First-principles data

t-ZrO2 (110) slab in vacuum (P42/nmc, 6 cation layers), indices for (a, b, c) = (3.6, 3.6, 5.2) Å, 2 H2O(ads) per 26 Å² on each side by r²SCAN+rVV10 (remark: this method missed its lab check; the bare film is only metastable) => energy of adsorption on the initially bare film, per H2O (negative when energetically favoured) -1.951 eV
Pca2_1 HfO2 (001) slab in vacuum (4 cation layers), polar c axis, 1 O²⁻ moved from the negative face to the positive face per 1×2 surface supercell of 52 Å² by r²SCAN+rVV10 (remark: not checked against measurements; it may have no barrier to the lower form; rough, as the bare film leaves this phase; only metastable) => energy change relative to the bare film per pair of surface charges added (negative = favorable) 2.544 eV